Simulation summary

CuGaSeTe (space group Cc, #9), +1% biaxial strain in the (100) plane
functional: DFT (PBE)
a-axis lattice constant: 8.321 Å
lattice parameter b: 8.413 Å
lattice constant c: 7.229 Å
mass per unit volume: 5.475 g/cm3
average nearest-neighbor distance ⟨d_NN⟩: 2.505 Å
shortest Cu nearest-neighbour distance: 2.456 Å

ordered In₀.₇₅Al₀.₂₅N (space group R-3m, #166)
functional: r2SCAN meta-GGA
mass per unit volume: 7.700 g/cm3
average nearest-neighbor distance ⟨d_NN⟩: 2.235 Å
a-axis lattice constant: 3.185 Å
lattice constant c: 31.49 Å
average distance from the In site to its 6 nearest neighbors: 2.301 Å

Li5InN2Te (space group P4/mmm)
functional: HSE06 hybrid DFT
calculated E_g: 1.38 eV

Pb₂HfNbO₆ (lead hafnium niobium oxide) (space group I4mm, #107), at 5 GPa
functional: DFT (PBEsol)
mean density of states in a window of roughly ±0.2 eV centred on E_F: 0.408 states/eV per atom

Pb₂SnTiO₆ (lead tin titanium oxide) (space group Pmm2, #25)
functional: MACE-MPA-0 (machine-learned potential)
lowest optical phonon frequency at Γ (imaginary shown as negative): -40.92 cm-1

PbHgSe₂ (lead mercury selenide), atomically thin sheet
functional: DFT (PBEsol)
electron effective mass: 0.05 m_0

hexagonal HoMnO₃ (space group P6₃cm, #185)
functional: PBE+U
a-axis lattice constant: 6.194 Å
lattice constant c: 11.52 Å
measured: a = 6.141, c = 11.412 Å (hexagonal)

Ag3CuPd2Sn2 (space group Amm2)
functional: PET-OMat-S (machine-learned potential)
VRH shear modulus G: 24.26 GPa
Hill Young's modulus E_H: 67.38 GPa
Poisson's ratio from the Hill-averaged bulk and shear moduli: 0.389
polycrystalline P-wave velocity: 3.663 km s⁻¹
polycrystalline shear wave velocity: 1.562 km s⁻¹
Debye temperature Θ_D from the average sound velocity: 202.5 K

Ni3Au (space group Pm-3m)
functional: EAM (force field)
bulk modulus K: 146 GPa

LiInSe2 (space group P-4m2)
functional: WC
lowest optical phonon frequency at Γ (imaginary shown as negative): 56.93 cm-1

Ta₂Nb₂C₃Si (space group R3m, #160)
functional: revPBE
mean density of states in a window of roughly ±0.2 eV centred on E_F: 0.528 states/eV per atom

Sr₂SO (space group P4/mmm, #123)
functional: r2SCAN meta-GGA
remark: doubtful: it includes the strain energy of another functional's geometry
formation energy per atom: -2.48 eV per atom

AlScInN3 (space group C2/c), C2 order with 71% unlike pairs
functional: PET-OMat-S (machine-learned potential)
bulk modulus K: 197 GPa

B2 ScAg (space group Pm-3m, #221)
functional: DFT (PBEsol)
mean density of states in a window of roughly ±0.2 eV centred on E_F: 0.833 states/eV per atom
average band velocity magnitude at E_F: 4.472 10⁵ m/s

cubic BaTiO3 (space group Pm-3m), +1.2% shear strain between [001] and [110]
functional: DFT (PBE)
calculated E_g: 1.73 eV
measured: unstrained BaTiO3 (Pm-3m): band gap 3.41 eV (thermal gap from high-temperature equilibrium conductivity (above 600 C), conductivity minimum vs PO2)

CrMoN2 (space group Pmm2)
functional: SevenNet-0 (machine-learned potential)
V/N: 9.4 A^3/atom